Relaxed structures from a DFT study of SiH3N(CH3)2 adsorbed on Si-terminated NiSi2(111) precovered with 5.2 CH2CHCH2 per nm²

They can include metastable forms and reference structures, such as a clean host or a free molecule. Learned potentials proposed many of the starting structures, and made any amorphous part.

A slab (C18H30Ni36Si72), relaxed in rev-vdW-DF2 with the first 54 atoms held:
156
Lattice="11.5344 0 0 -5.7672 9.9891 0 0 0 30" pbc="T T F"
Si 0 2.22 6
Si 3.845 2.22 6
Si 7.69 2.22 6
Si -1.922 5.55 6
Si 1.922 5.55 6
Si 5.767 5.55 6
Si -3.845 8.879 6
Si 0 8.879 6
Si 3.845 8.879 6
Ni 1.922 1.11 6.785
Ni 5.767 1.11 6.785
Ni 9.612 1.11 6.785
Ni 0 4.44 6.785
Ni 3.845 4.44 6.785
Ni 7.69 4.44 6.785
Ni -1.922 7.769 6.785
Ni 1.922 7.769 6.785
Ni 5.767 7.769 6.785
Si 0 0 7.57
Si 3.845 0 7.57
Si 7.69 0 7.57
Si -1.922 3.33 7.57
Si 1.922 3.33 7.57
Si 5.767 3.33 7.57
Si -3.845 6.659 7.57
Si 0 6.659 7.57
Si 3.845 6.659 7.57
Si 1.922 1.11 9.139
Si 5.767 1.11 9.139
Si 9.612 1.11 9.139
Si 0 4.44 9.139
Si 3.845 4.44 9.139
Si 7.69 4.44 9.139
Si -1.922 7.769 9.139
Si 1.922 7.769 9.139
Si 5.767 7.769 9.139
Ni 0 0 9.924
Ni 3.845 0 9.924
Ni 7.69 0 9.924
Ni -1.922 3.33 9.924
Ni 1.922 3.33 9.924
Ni 5.767 3.33 9.924
Ni -3.845 6.659 9.924
Ni 0 6.659 9.924
Ni 3.845 6.659 9.924
Si 0 2.22 10.709
Si 3.845 2.22 10.709
Si 7.69 2.22 10.709
Si -1.922 5.55 10.709
Si 1.922 5.55 10.709
Si 5.767 5.55 10.709
Si -3.845 8.879 10.709
Si 0 8.879 10.709
Si 3.845 8.879 10.709
Si 7.723 0.004 12.296
Si -1.898 3.337 12.294
Si 1.958 3.308 12.274
Si 5.799 3.331 12.299
Si -3.837 6.656 12.324
Si 0.011 6.663 12.281
Si 3.896 6.654 12.287
Si -5.707 9.966 12.303
Si -1.908 9.961 12.302
Ni 0.039 2.203 13.011
Ni 3.874 2.192 13.012
Ni 1.952 5.54 12.981
Ni -1.9 5.561 13.025
Ni 0.026 8.877 13.024
Ni 3.904 8.865 13.035
Ni 7.721 2.233 13.052
Ni 5.778 5.546 13.103
Ni -3.814 8.858 13.115
Si 9.651 1.095 13.748
Si 1.957 7.75 13.711
Si 5.789 1.106 13.805
Si 0.028 4.443 13.753
Si 3.85 4.401 13.768
Si 1.97 1.108 13.859
Si 7.731 4.459 13.854
Si -1.879 7.758 13.878
Si 5.802 7.766 13.955
Si 0.068 2.225 15.398
Si 2.033 5.53 15.36
Si 3.939 2.229 15.504
Si 7.743 2.222 15.505
Si -1.833 5.552 15.512
Si 0.077 8.851 15.482
Si 3.954 8.912 15.507
Si 5.914 5.644 15.639
Si -3.738 8.931 15.625
Ni 2.026 7.808 15.913
Ni 5.847 1.062 16.043
Ni 9.685 1.146 15.978
Ni 0.107 4.438 15.986
Ni 4.05 4.46 15.986
Ni 2 1.223 16.125
Ni 7.798 4.447 16.114
Ni -1.798 7.745 16.145
Ni 5.844 7.85 16.257
Si 2.012 9.963 16.841
Si -1.799 3.331 16.88
Si 5.889 3.296 16.924
Si 0.235 6.598 16.907
Si 3.942 0.022 16.977
Si 0.06 0.153 16.996
Si 3.634 6.533 17.01
Si -3.716 6.685 17.059
Si 1.349 3.156 17.505
H 3.569 3.888 18.398
C 2.548 4.237 18.594
C 2.535 5.787 18.557
C 1.111 6.394 18.629
C -1.291 3.135 18.721
C 7.938 0.027 18.76
C -0.001 0.886 18.785
C 0.075 2.423 18.819
C 5.754 2.898 18.818
H 3.939 8.662 18.823
H 8.304 1.054 18.942
H 4.786 2.373 18.884
H -3.153 9.36 18.867
C -2.233 9.974 18.871
H 6.524 2.137 19.004
C -3.632 6.581 18.993
H -1.217 4.163 19.121
H 1.16 7.391 19.09
H 3.233 0.997 19.191
H 7.877 5.496 19.188
H 1.167 9.962 19.209
H 0.869 0.459 19.308
H 10.648 0.524 19.328
H 9.464 2.624 19.315
H 0.479 5.761 19.283
H -2.646 6.951 19.317
H 5.782 7.036 19.376
C 3.098 9.039 19.419
H 3.073 6.133 19.458
H 2.315 3.917 19.632
H -0.882 8.38 19.564
C 6.798 7.257 19.73
H 0.516 2.696 19.798
C 5.841 3.965 19.85
H 5.159 4.817 19.752
C -1.251 9.383 19.814
C 2.973 8.614 20.681
C -4.583 8.097 20.761
C 6.685 3.935 20.887
C -0.819 9.973 20.936
H 7.381 3.102 21.029
H 3.686 7.911 21.118
H -3.594 8.357 21.148
H 4.614 0.984 21.223
H 6.09 8.557 21.249
H 2.156 8.952 21.323
H 6.718 4.743 21.619
H -0.116 9.476 21.606

A slab (C18H30Ni36Si72), relaxed in rev-vdW-DF2 with the first 54 atoms held:
156
Lattice="11.5344 0 0 -5.7672 9.9891 0 0 0 30" pbc="T T F"
Si 0 2.22 6
Si 3.845 2.22 6
Si 7.69 2.22 6
Si -1.922 5.55 6
Si 1.922 5.55 6
Si 5.767 5.55 6
Si -3.845 8.879 6
Si 0 8.879 6
Si 3.845 8.879 6
Ni 1.922 1.11 6.785
Ni 5.767 1.11 6.785
Ni 9.612 1.11 6.785
Ni 0 4.44 6.785
Ni 3.845 4.44 6.785
Ni 7.69 4.44 6.785
Ni -1.922 7.769 6.785
Ni 1.922 7.769 6.785
Ni 5.767 7.769 6.785
Si 0 0 7.57
Si 3.845 0 7.57
Si 7.69 0 7.57
Si -1.922 3.33 7.57
Si 1.922 3.33 7.57
Si 5.767 3.33 7.57
Si -3.845 6.659 7.57
Si 0 6.659 7.57
Si 3.845 6.659 7.57
Si 1.922 1.11 9.139
Si 5.767 1.11 9.139
Si 9.612 1.11 9.139
Si 0 4.44 9.139
Si 3.845 4.44 9.139
Si 7.69 4.44 9.139
Si -1.922 7.769 9.139
Si 1.922 7.769 9.139
Si 5.767 7.769 9.139
Ni 0 0 9.924
Ni 3.845 0 9.924
Ni 7.69 0 9.924
Ni -1.922 3.33 9.924
Ni 1.922 3.33 9.924
Ni 5.767 3.33 9.924
Ni -3.845 6.659 9.924
Ni 0 6.659 9.924
Ni 3.845 6.659 9.924
Si 0 2.22 10.709
Si 3.845 2.22 10.709
Si 7.69 2.22 10.709
Si -1.922 5.55 10.709
Si 1.922 5.55 10.709
Si 5.767 5.55 10.709
Si -3.845 8.879 10.709
Si 0 8.879 10.709
Si 3.845 8.879 10.709
Si -1.858 3.305 12.295
Si 1.941 3.322 12.286
Si 5.777 3.325 12.292
Si -3.8 6.624 12.3
Si 0.031 6.638 12.282
Si 3.874 6.636 12.292
Si -5.727 9.955 12.293
Si -1.918 9.973 12.281
Si 1.96 9.969 12.275
Ni 7.728 2.214 13.005
Ni 1.941 5.533 13.025
Ni -3.812 8.838 13.047
Ni 0.022 8.873 12.993
Ni 3.873 8.857 13.034
Ni 0.068 2.178 13.082
Ni 3.834 2.205 13.058
Ni -1.851 5.508 13.06
Ni 5.792 5.535 13.052
Si 5.793 1.108 13.701
Si 9.644 1.092 13.773
Si 3.848 4.445 13.818
Si 7.739 4.441 13.775
Si -1.877 7.731 13.822
Si 1.94 7.739 13.788
Si 5.794 7.751 13.837
Si 1.971 1.043 13.894
Si 0.065 4.408 13.908
Si 0.06 8.904 15.346
Si 7.733 2.226 15.418
Si 0.092 2.112 15.485
Si 3.873 2.196 15.476
Si -1.762 5.519 15.535
Si 5.818 5.527 15.513
Si 1.921 5.557 15.528
Si -3.77 8.768 15.483
Si 3.843 8.805 15.466
Ni 5.826 1.137 15.928
Ni 9.626 1.081 16.021
Ni 7.765 4.45 16.008
Ni 1.902 7.753 16.04
Ni 3.88 4.437 16.062
Ni -1.8 7.741 16.083
Ni 5.798 7.743 16.103
Ni 2.017 0.943 16.227
Ni 0.11 4.274 16.217
Si 9.591 3.294 16.846
Si 1.935 9.987 16.828
Si 2.069 3.27 16.908
Si 5.844 3.313 16.856
Si -3.756 6.642 16.938
Si -1.713 9.928 16.881
Si 5.708 9.923 16.873
Si 3.85 6.633 16.97
Si 0.058 7.465 17.521
C 1.677 0.993 18.328
C -0.192 4.55 18.288
C 0.222 0.694 18.601
C 2.215 2.375 18.623
C -1.514 3.87 18.619
H -0.401 1.592 18.673
H 0.593 3.952 18.741
C -0.003 5.985 18.735
C -1.124 9.812 18.711
C 1.46 9.802 18.661
H 2.278 0.192 18.759
H 3.297 2.302 18.791
C 5.722 3.564 18.759
H 5.653 4.667 18.797
C 0.166 8.973 18.789
C -3.744 6.568 18.878
C 3.572 6.936 18.884
H 2.527 7.282 18.88
H -2.28 4.567 18.97
H 7.115 0.803 19.125
H 4.737 3.225 19.105
H 7.227 5.65 19.115
H 4.781 0.819 19.165
H -2.706 6.407 19.2
H 4.185 7.807 19.168
H 2.299 9.305 19.175
H 0.952 6.064 19.288
H 6.208 8.017 19.314
H -1.914 9.296 19.276
H -1.419 3.071 19.372
H 7.812 3.213 19.392
H 0.044 0.066 19.485
H 1.769 2.849 19.518
H -0.778 6.277 19.472
H 3.131 4.925 19.646
C -4.332 7.699 19.637
C 6.772 3.103 19.707
H 0.181 8.491 19.787
C 3.704 5.833 19.87
C -3.75 8.312 20.674
C 6.521 2.599 20.921
C 4.422 5.879 20.999
H -2.765 8.008 21.039
H -4.239 9.131 21.206
H 5.498 2.458 21.282
H 5.017 6.755 21.266
H 7.327 2.296 21.591
H 4.453 5.033 21.687

A slab (C18H30Ni36Si72), relaxed in rev-vdW-DF2 with the first 54 atoms held:
156
Lattice="11.5344 0 0 -5.7672 9.9891 0 0 0 30" pbc="T T F"
Si 0 2.22 6
Si 3.845 2.22 6
Si 7.69 2.22 6
Si -1.922 5.55 6
Si 1.922 5.55 6
Si 5.767 5.55 6
Si -3.845 8.879 6
Si 0 8.879 6
Si 3.845 8.879 6
Ni 1.922 1.11 6.785
Ni 5.767 1.11 6.785
Ni 9.612 1.11 6.785
Ni 0 4.44 6.785
Ni 3.845 4.44 6.785
Ni 7.69 4.44 6.785
Ni -1.922 7.769 6.785
Ni 1.922 7.769 6.785
Ni 5.767 7.769 6.785
Si 0 0 7.57
Si 3.845 0 7.57
Si 7.69 0 7.57
Si -1.922 3.33 7.57
Si 1.922 3.33 7.57
Si 5.767 3.33 7.57
Si -3.845 6.659 7.57
Si 0 6.659 7.57
Si 3.845 6.659 7.57
Si 1.922 1.11 9.139
Si 5.767 1.11 9.139
Si 9.612 1.11 9.139
Si 0 4.44 9.139
Si 3.845 4.44 9.139
Si 7.69 4.44 9.139
Si -1.922 7.769 9.139
Si 1.922 7.769 9.139
Si 5.767 7.769 9.139
Ni 0 0 9.924
Ni 3.845 0 9.924
Ni 7.69 0 9.924
Ni -1.922 3.33 9.924
Ni 1.922 3.33 9.924
Ni 5.767 3.33 9.924
Ni -3.845 6.659 9.924
Ni 0 6.659 9.924
Ni 3.845 6.659 9.924
Si 0 2.22 10.709
Si 3.845 2.22 10.709
Si 7.69 2.22 10.709
Si -1.922 5.55 10.709
Si 1.922 5.55 10.709
Si 5.767 5.55 10.709
Si -3.845 8.879 10.709
Si 0 8.879 10.709
Si 3.845 8.879 10.709
Si 7.723 0.005 12.297
Si -1.898 3.341 12.293
Si 1.956 3.309 12.274
Si 5.795 3.33 12.298
Si -3.838 6.656 12.322
Si 0.013 6.668 12.281
Si 3.894 6.656 12.286
Si -5.707 9.964 12.304
Si -1.909 9.958 12.303
Ni 0.037 2.203 13.009
Ni 3.869 2.189 13.01
Ni 1.951 5.543 12.981
Ni -1.897 5.569 13.022
Ni 0.027 8.88 13.027
Ni 3.904 8.864 13.037
Ni 7.72 2.237 13.052
Ni 5.774 5.545 13.1
Ni -3.815 8.853 13.116
Si 9.649 1.095 13.746
Si 1.957 7.752 13.721
Si 5.788 1.109 13.804
Si 0.028 4.445 13.75
Si 3.847 4.401 13.766
Si 7.732 4.466 13.84
Si 1.965 1.103 13.855
Si -1.877 7.763 13.889
Si 5.8 7.764 13.962
Si 0.061 2.224 15.394
Si 2.03 5.532 15.361
Si 3.92 2.222 15.502
Si 7.74 2.235 15.502
Si -1.826 5.567 15.51
Si 0.079 8.861 15.488
Si 3.95 8.911 15.511
Si 5.907 5.638 15.641
Si -3.743 8.921 15.634
Ni 2.025 7.809 15.925
Ni 5.842 1.076 16.043
Ni 9.676 1.147 15.975
Ni 0.104 4.438 15.982
Ni 4.04 4.452 15.982
Ni 1.986 1.209 16.12
Ni 7.804 4.466 16.093
Ni -1.795 7.755 16.161
Ni 5.837 7.84 16.266
Si 2.003 9.975 16.844
Si -1.802 3.336 16.867
Si 5.879 3.29 16.905
Si 0.24 6.594 16.921
Si 3.943 0.035 16.978
Si 0.048 0.146 16.993
Si 3.633 6.523 17.016
Si -3.714 6.683 17.075
Si 1.338 3.141 17.497
H 3.568 3.828 18.41
C 2.547 4.198 18.585
C 2.544 5.75 18.557
C 1.122 6.362 18.639
C -1.304 3.135 18.711
C 7.901 0.049 18.762
C -0.022 0.88 18.781
C 0.058 2.416 18.811
C 6.013 3.129 18.825
H 3.875 8.653 18.816
C 3.577 0.069 18.875
H -3.15 9.508 18.91
H 8.252 1.078 18.954
H 7.096 2.952 18.961
C -3.628 6.589 19.018
H 5.514 2.201 19.149
H -1.226 4.161 19.114
H 1.177 7.353 19.113
H 3.359 1.109 19.178
H 5.511 5.265 19.157
H 7.785 5.514 19.24
H 1.124 9.983 19.197
H 0.845 0.453 19.308
H 10.623 0.519 19.318
H 9.453 2.622 19.306
H 0.488 5.723 19.286
H -2.607 6.865 19.326
H 5.858 7.337 19.365
C 3.057 9.059 19.424
H 3.09 6.082 19.46
H -0.878 8.412 19.525
H 2.306 3.881 19.621
C 5.585 4.297 19.664
H 0.501 2.69 19.788
C 6.883 7.387 19.757
C -1.238 9.408 19.813
C 2.959 8.658 20.696
C -4.418 8.152 20.83
C 5.298 4.243 20.967
C -0.834 9.933 20.976
H 3.673 7.951 21.125
H 4.589 0.928 21.305
H -3.418 8.259 21.256
H 6.307 8.704 21.313
H 2.167 9.024 21.355
H 5.351 3.306 21.528
H 5.013 5.139 21.521
H -0.156 9.396 21.641

A slab (C20H39NNi36Si73), relaxed in rev-vdW-DF2 with the first 54 atoms held:
169
Lattice="11.5344 0 0 -5.7672 9.9891 0 0 0 32.5" pbc="T T F"
Si 0 2.22 6
Si 3.845 2.22 6
Si 7.69 2.22 6
Si -1.922 5.55 6
Si 1.922 5.55 6
Si 5.767 5.55 6
Si -3.845 8.879 6
Si 0 8.879 6
Si 3.845 8.879 6
Ni 1.922 1.11 6.785
Ni 5.767 1.11 6.785
Ni 9.612 1.11 6.785
Ni 0 4.44 6.785
Ni 3.845 4.44 6.785
Ni 7.69 4.44 6.785
Ni -1.922 7.769 6.785
Ni 1.922 7.769 6.785
Ni 5.767 7.769 6.785
Si 0 0 7.57
Si 3.845 0 7.57
Si 7.69 0 7.57
Si -1.922 3.33 7.57
Si 1.922 3.33 7.57
Si 5.767 3.33 7.57
Si -3.845 6.659 7.57
Si 0 6.659 7.57
Si 3.845 6.659 7.57
Si 1.922 1.11 9.139
Si 5.767 1.11 9.139
Si 9.612 1.11 9.139
Si 0 4.44 9.139
Si 3.845 4.44 9.139
Si 7.69 4.44 9.139
Si -1.922 7.769 9.139
Si 1.922 7.769 9.139
Si 5.767 7.769 9.139
Ni 0 0 9.924
Ni 3.845 0 9.924
Ni 7.69 0 9.924
Ni -1.922 3.33 9.924
Ni 1.922 3.33 9.924
Ni 5.767 3.33 9.924
Ni -3.845 6.659 9.924
Ni 0 6.659 9.924
Ni 3.845 6.659 9.924
Si 0 2.22 10.709
Si 3.845 2.22 10.709
Si 7.69 2.22 10.709
Si -1.922 5.55 10.709
Si 1.922 5.55 10.709
Si 5.767 5.55 10.709
Si -3.845 8.879 10.709
Si 0 8.879 10.709
Si 3.845 8.879 10.709
Si -1.915 3.33 12.287
Si 1.952 3.312 12.284
Si 5.784 3.337 12.298
Si 3.868 6.645 12.289
Si -3.827 6.659 12.298
Si 0.022 6.665 12.288
Si -5.727 9.946 12.29
Si -1.886 9.976 12.295
Si 1.944 9.982 12.301
Ni 0.017 2.184 12.993
Ni 3.867 2.206 13.023
Ni 1.937 5.537 13.004
Ni -1.902 5.555 13.028
Ni 3.878 8.847 13.048
Ni 0.039 8.873 13.048
Ni 7.699 2.233 13.057
Ni 5.786 5.566 13.066
Ni -3.796 8.869 13.062
Si 9.619 1.077 13.718
Si 1.961 1.109 13.835
Si 5.769 1.106 13.812
Si 0.024 4.422 13.75
Si 3.859 4.427 13.803
Si 7.702 4.46 13.842
Si -1.877 7.76 13.843
Si 1.955 7.733 13.853
Si 5.804 7.783 13.9
Si -0.017 2.17 15.345
Si 1.971 5.45 15.43
Si 7.676 2.227 15.506
Si -1.824 5.524 15.467
Si 5.852 5.632 15.545
Si 0.082 8.85 15.51
Si 3.892 8.799 15.537
Si -3.718 8.91 15.502
Si 3.865 2.263 15.555
Ni 9.583 1.076 15.939
Ni 5.776 1.081 16.046
Ni 0.045 4.341 15.985
Ni 3.973 4.493 16.028
Ni 1.932 1.178 16.099
Ni 7.77 4.458 16.094
Ni -1.809 7.731 16.107
Ni 1.983 7.708 16.107
Ni 5.909 7.874 16.201
Si -1.882 3.279 16.835
Si 3.86 0.013 16.947
Si -0.01 0.111 16.855
Si 5.84 3.327 16.942
Si 0.099 6.535 16.936
Si -3.701 6.631 16.937
Si 1.941 9.939 16.877
Si 1.193 2.959 17.529
Si 3.19 6.296 17.491
C 5.783 7.55 18.247
H 5.246 5.504 18.526
H 3.277 3.793 18.559
C 4.77 6.493 18.571
C -0.223 0.692 18.679
C -1.458 2.958 18.669
C 0.555 6.064 18.748
C 7.206 7.2 18.651
H 5.466 8.481 18.72
C 7.674 0.151 18.795
C -0.123 2.216 18.773
C 2.216 3.994 18.766
C 1.993 5.515 18.8
C 3.655 0.107 18.875
C 5.803 3.164 18.885
H -3.739 8.093 18.889
H 8.192 1.107 18.964
H 2.58 0.1 19.114
H 6.634 0.331 19.102
H 10.376 0.321 19.124
H 4.005 1.123 19.131
H 5.605 2.106 19.106
H -1.39 3.953 19.141
H 9.266 2.442 19.2
H 4.9 3.703 19.216
H -0.195 5.376 19.171
H 3.42 8.589 19.231
H 0.602 0.241 19.26
H 7.515 4.5 19.327
H 0.514 6.988 19.343
H -0.372 8.813 19.317
H 7.287 6.499 19.497
H 4.428 6.61 19.621
C 2.521 9.067 19.629
H 1.996 3.532 19.747
C 6.961 3.635 19.704
C -1.381 9.059 19.658
H 0.313 2.448 19.761
H 2.427 5.878 19.753
C -1.861 8.399 20.718
C 2.062 8.661 20.82
C 7.34 3.072 20.857
H -2.868 8.581 21.104
H -1.266 7.641 21.231
H 6.833 2.191 21.262
H 1.166 9.094 21.27
H 8.18 3.466 21.433
H 2.574 7.879 21.385
H 4.106 1.894 21.584
H 3.767 4.34 21.561
H -0.119 3.767 21.72
H 0.23 1.341 21.84
H 1.261 4.864 21.975
N 1.723 2.811 22.097
H 1.862 0.711 22.188
Si 3.435 3.053 22.241
C 0.805 3.92 22.309
C 1.15 1.515 22.428
H 0.507 4.035 23.371
H 0.88 1.427 23.501
H 3.939 3.137 23.655

A slab (C20H39NNi36Si73), relaxed in rev-vdW-DF2 with the first 54 atoms held:
169
Lattice="11.5344 0 0 -5.7672 9.9891 0 0 0 32.5" pbc="T T F"
Si 0 2.22 6
Si 3.845 2.22 6
Si 7.69 2.22 6
Si -1.922 5.55 6
Si 1.922 5.55 6
Si 5.767 5.55 6
Si -3.845 8.879 6
Si 0 8.879 6
Si 3.845 8.879 6
Ni 1.922 1.11 6.785
Ni 5.767 1.11 6.785
Ni 9.612 1.11 6.785
Ni 0 4.44 6.785
Ni 3.845 4.44 6.785
Ni 7.69 4.44 6.785
Ni -1.922 7.769 6.785
Ni 1.922 7.769 6.785
Ni 5.767 7.769 6.785
Si 0 0 7.57
Si 3.845 0 7.57
Si 7.69 0 7.57
Si -1.922 3.33 7.57
Si 1.922 3.33 7.57
Si 5.767 3.33 7.57
Si -3.845 6.659 7.57
Si 0 6.659 7.57
Si 3.845 6.659 7.57
Si 1.922 1.11 9.139
Si 5.767 1.11 9.139
Si 9.612 1.11 9.139
Si 0 4.44 9.139
Si 3.845 4.44 9.139
Si 7.69 4.44 9.139
Si -1.922 7.769 9.139
Si 1.922 7.769 9.139
Si 5.767 7.769 9.139
Ni 0 0 9.924
Ni 3.845 0 9.924
Ni 7.69 0 9.924
Ni -1.922 3.33 9.924
Ni 1.922 3.33 9.924
Ni 5.767 3.33 9.924
Ni -3.845 6.659 9.924
Ni 0 6.659 9.924
Ni 3.845 6.659 9.924
Si 0 2.22 10.709
Si 3.845 2.22 10.709
Si 7.69 2.22 10.709
Si -1.922 5.55 10.709
Si 1.922 5.55 10.709
Si 5.767 5.55 10.709
Si -3.845 8.879 10.709
Si 0 8.879 10.709
Si 3.845 8.879 10.709
Si 7.722 0.004 12.296
Si -1.899 3.337 12.294
Si 1.958 3.308 12.274
Si 5.798 3.33 12.299
Si -3.838 6.656 12.323
Si 0.01 6.663 12.281
Si 3.895 6.655 12.286
Si -5.707 9.965 12.303
Si -1.908 9.96 12.302
Ni 0.038 2.203 13.01
Ni 3.873 2.191 13.012
Ni 1.952 5.541 12.981
Ni -1.902 5.562 13.025
Ni 0.026 8.877 13.024
Ni 3.903 8.865 13.035
Ni 7.719 2.233 13.052
Ni 5.776 5.546 13.102
Ni -3.815 8.857 13.114
Si 9.65 1.095 13.748
Si 0.027 4.443 13.748
Si 1.956 7.751 13.714
Si 5.788 1.105 13.808
Si 3.849 4.401 13.771
Si 1.969 1.107 13.858
Si 7.728 4.458 13.852
Si -1.88 7.759 13.878
Si 5.8 7.766 13.955
Si 0.065 2.224 15.396
Si 2.032 5.531 15.36
Si 3.937 2.228 15.506
Si 7.74 2.222 15.506
Si -1.836 5.553 15.511
Si 0.075 8.852 15.483
Si 3.95 8.913 15.507
Si 5.908 5.644 15.638
Si -3.741 8.93 15.624
Ni 2.024 7.809 15.916
Ni 5.845 1.062 16.048
Ni 9.681 1.146 15.978
Ni 0.106 4.439 15.979
Ni 4.047 4.457 15.989
Ni 1.998 1.22 16.123
Ni 7.792 4.448 16.112
Ni -1.801 7.745 16.146
Ni 5.839 7.85 16.256
Si 2.01 9.963 16.848
Si -1.803 3.334 16.872
Si 5.887 3.296 16.93
Si 0.233 6.597 16.906
Si 3.938 0.022 16.977
Si 0.057 0.152 16.998
Si 3.631 6.532 17.012
Si -3.722 6.685 17.056
Si 1.348 3.155 17.497
H 3.569 3.879 18.402
C 2.547 4.23 18.593
C 2.532 5.78 18.557
C 1.104 6.377 18.628
C -1.294 3.141 18.708
C 7.939 0.027 18.767
C -0.007 0.891 18.786
C 0.069 2.426 18.804
C 5.759 2.898 18.827
H 3.926 8.644 18.831
H 4.795 2.365 18.894
H -3.161 9.356 18.862
C -2.237 9.964 18.871
H 8.308 1.053 18.951
H 6.535 2.143 19.013
C -3.638 6.575 18.99
H -1.212 4.166 19.114
H 1.143 7.37 19.103
H 3.238 0.985 19.207
H 7.869 5.489 19.179
H 1.167 9.966 19.216
H 0.862 0.467 19.314
H 10.64 0.533 19.328
H 9.461 2.631 19.303
H 0.477 5.724 19.265
H -2.65 6.941 19.309
H 5.779 7.028 19.392
C 3.095 9.037 19.43
H 3.07 6.127 19.459
H -0.883 8.356 19.516
H 2.302 3.908 19.627
C 6.797 7.25 19.736
H 0.517 2.715 19.774
H 5.151 4.815 19.757
C -1.256 9.349 19.8
C 5.835 3.964 19.861
C 2.98 8.63 20.699
C -4.574 8.092 20.765
C 6.668 3.933 20.908
C -0.828 9.902 20.941
H 7.363 3.102 21.057
H -0.938 6.416 21.11
H 3.694 7.928 21.138
H -3.582 8.355 21.14
H 4.602 0.902 21.262
H 6.104 8.555 21.26
H 2.177 8.989 21.348
H -2.026 5.066 21.519
H 1.457 6.201 21.479
H 6.689 4.741 21.642
H -0.124 9.383 21.596
H -1.407 2.513 21.803
C -1.12 5.604 21.837
N 0.026 4.703 21.875
H 1.023 2.305 22.164
H 2.118 4.693 22.162
C 1.268 5.391 22.206
Si -0.208 3.091 22.477
H -1.326 6.083 22.817
H 1.25 5.848 23.218
H -0.433 3.019 23.963

A slab (C20H39NNi36Si73), relaxed in rev-vdW-DF2 with the first 54 atoms held:
169
Lattice="11.5344 0 0 -5.7672 9.9891 0 0 0 32.5" pbc="T T F"
Si 0 2.22 6
Si 3.845 2.22 6
Si 7.69 2.22 6
Si -1.922 5.55 6
Si 1.922 5.55 6
Si 5.767 5.55 6
Si -3.845 8.879 6
Si 0 8.879 6
Si 3.845 8.879 6
Ni 1.922 1.11 6.785
Ni 5.767 1.11 6.785
Ni 9.612 1.11 6.785
Ni 0 4.44 6.785
Ni 3.845 4.44 6.785
Ni 7.69 4.44 6.785
Ni -1.922 7.769 6.785
Ni 1.922 7.769 6.785
Ni 5.767 7.769 6.785
Si 0 0 7.57
Si 3.845 0 7.57
Si 7.69 0 7.57
Si -1.922 3.33 7.57
Si 1.922 3.33 7.57
Si 5.767 3.33 7.57
Si -3.845 6.659 7.57
Si 0 6.659 7.57
Si 3.845 6.659 7.57
Si 1.922 1.11 9.139
Si 5.767 1.11 9.139
Si 9.612 1.11 9.139
Si 0 4.44 9.139
Si 3.845 4.44 9.139
Si 7.69 4.44 9.139
Si -1.922 7.769 9.139
Si 1.922 7.769 9.139
Si 5.767 7.769 9.139
Ni 0 0 9.924
Ni 3.845 0 9.924
Ni 7.69 0 9.924
Ni -1.922 3.33 9.924
Ni 1.922 3.33 9.924
Ni 5.767 3.33 9.924
Ni -3.845 6.659 9.924
Ni 0 6.659 9.924
Ni 3.845 6.659 9.924
Si 0 2.22 10.709
Si 3.845 2.22 10.709
Si 7.69 2.22 10.709
Si -1.922 5.55 10.709
Si 1.922 5.55 10.709
Si 5.767 5.55 10.709
Si -3.845 8.879 10.709
Si 0 8.879 10.709
Si 3.845 8.879 10.709
Si 7.723 0.004 12.296
Si -1.897 3.337 12.294
Si 1.96 3.309 12.274
Si 5.8 3.331 12.299
Si -3.837 6.657 12.323
Si 0.011 6.663 12.28
Si 3.897 6.656 12.286
Si -5.706 9.966 12.304
Si -1.907 9.961 12.302
Ni 0.041 2.204 13.011
Ni 3.876 2.192 13.011
Ni 1.953 5.541 12.98
Ni -1.902 5.562 13.024
Ni 0.026 8.877 13.025
Ni 3.905 8.866 13.037
Ni 7.721 2.234 13.052
Ni 5.778 5.546 13.104
Ni -3.813 8.858 13.113
Si 0.028 4.444 13.748
Si 1.957 7.751 13.71
Si 5.79 1.107 13.808
Si 9.652 1.097 13.75
Si 3.85 4.401 13.77
Si 1.972 1.107 13.858
Si 7.73 4.459 13.855
Si -1.879 7.758 13.879
Si 5.803 7.767 13.955
Si 0.073 2.229 15.397
Si 2.035 5.537 15.357
Si 3.943 2.23 15.504
Si 7.746 2.223 15.506
Si -1.834 5.553 15.509
Si 0.075 8.853 15.484
Si 3.956 8.918 15.508
Si 5.915 5.646 15.64
Si -3.737 8.931 15.624
Ni 2.028 7.816 15.912
Ni 5.85 1.063 16.048
Ni 9.69 1.151 15.981
Ni 0.109 4.444 15.979
Ni 4.052 4.461 15.988
Ni 2.006 1.22 16.122
Ni 7.797 4.447 16.116
Ni -1.799 7.743 16.147
Ni 5.844 7.851 16.257
Si 2.016 9.967 16.847
Si -1.796 3.337 16.88
Si 5.891 3.297 16.932
Si 0.237 6.601 16.905
Si 3.945 0.019 16.978
Si 0.064 0.155 16.997
Si 3.643 6.543 17.001
Si -3.718 6.685 17.063
Si 1.357 3.161 17.489
H 3.581 3.892 18.374
C 2.545 5.791 18.544
C 2.559 4.241 18.572
C 1.121 6.394 18.622
C -1.278 3.145 18.718
C 7.952 0.032 18.765
C 0.011 0.898 18.785
C 0.088 2.433 18.805
C 5.747 2.897 18.828
H 3.953 8.667 18.816
H 8.314 1.06 18.947
H 4.783 2.361 18.88
H -3.159 9.365 18.864
C -2.221 9.952 18.875
H 6.523 2.143 19.02
C -3.655 6.561 18.999
H -1.202 4.172 19.122
H 1.166 7.389 19.091
H 3.28 0.978 19.216
H 7.819 5.475 19.179
H 1.183 9.961 19.219
H 0.884 0.471 19.304
H 10.662 0.537 19.332
H 9.481 2.631 19.317
H 0.492 5.754 19.272
H -2.66 6.895 19.336
H 3.083 6.132 19.449
H 5.769 7.051 19.387
C 3.118 9.046 19.419
H -0.94 8.288 19.527
H 2.321 3.916 19.606
C 6.789 7.258 19.737
H 0.541 2.727 19.771
H 5.119 4.806 19.765
C -1.254 9.306 19.796
C 5.807 3.958 19.869
C 3.007 8.622 20.683
C -4.577 8.099 20.765
C 6.631 3.928 20.923
C -0.769 9.855 20.917
H 7.333 3.101 21.071
H 3.724 7.918 21.112
H -3.582 8.344 21.149
H 4.728 0.88 21.223
H 6.105 8.574 21.254
H 2.198 8.961 21.335
H 2.002 1.519 21.426
H -0.083 9.308 21.565
H -0.406 1.829 21.724
H 6.644 4.733 21.66
H 2.589 5.39 21.745
H 3.116 2.861 21.802
H 0.152 5.74 21.908
C 2.184 2.365 22.114
N 1.069 3.3 22.063
H -1.028 3.409 22.266
C -0.21 2.685 22.396
Si 1.327 4.975 22.425
H 2.343 1.939 23.126
H -0.242 2.307 23.438
H 1.467 5.292 23.888
